With DFT (r2SCAN), we obtain for Zr3GeO(131) [Cmcm] a surface energy of 1.68 J/m².